Calculated properties

formula; symmetry; case; theory; remark; result
gamma2-Mn₅Al₈; -; Cr substitutional on Al (Cr_Al) (next to 9 Al and 3 Mn), substituted fraction x = 1/16; DFT-HSE06; doubtful; substitution energy -0.35 eV
orthorhombic ordered Ga₀.₆₂₅Al₀.₃₇₅Sb; No. 35; neutral Al antisite on the Sb site (Al_Sb) (next to 2 Al and 2 Ga), simulation box of 32 atoms; DFT-HSE06; -; "computed widest gap near the Fermi level 0.618 eV; computed gap between filled and empty levels 0.000 eV"
monoclinic Y₄CNSe₂; No. 10; neutral N vacancy defect (Vac_N), simulation box of 32 atoms; DFT-r2SCAN; -; "mean outward shift of the defect site's first shell of neighbours 0.138 Å; largest shift of a host atom 0.155 Å"
tetragonal Sr₂PtPd₃Ga₄; No. 115; neutral Pd vacancy defect (Vac_Pd) (4-fold site), simulation box of 30 atoms; DFT-PBEsol; -; density of states within about 0.4 eV of the Fermi level 0.493 states/eV per atom
orthorhombic Rb₂NiS₂; No. 71; -; DFT-r2SCAN; -; volume 24.9 Å³ per atom
Zn3S2Se; P31m; Sb substituting for Zn (next to 4 S), 5.56% Sb; DFT-r2SCAN; -; "net spin moment of the cell 1 μB; largest spin moment on one atom 0.309 μB"
β-cristobalite silica; No. 122; Pd substitutional on Si (Pd_Si), substituted fraction x = 1/16; DFT-PBEsol; -; "net spin moment of the cell 2 μB; largest spin moment on one atom 0.779 μB"
HfCoGe; P4/nmm; Ga substituting for Ge, 1 in 8; DFT-r2SCAN; -; "lattice constant a 3.794 Å; lattice constant c 6.350 Å; mean distance from the doped site to its 4 nearest neighbours 2.411 Å; change in volume per atom 0.320 %"
trigonal Mg₂PbS₃(112̄0) slab; No. 164; 9.5-Å-thick slab; PBEsol+D3(BJ); -; ionization energy 4.54 eV
monoclinic SnZrBr₆; No. 12; -; r²SCAN+D3(BJ); -; computed smallest direct gap 2.055 eV
cubic ScCuZnAl; No. 216; neutral Sc antisite on the Zn site (Sc_Zn), 32-atom supercell, elemental reference states; PET-OMat-S (machine-learned potential); -; formation energy 1.07 eV
cubic CaYAgAl(110) slab; No. 216; 5.1-Å-thick slab; EV93; -; work function 2.80 eV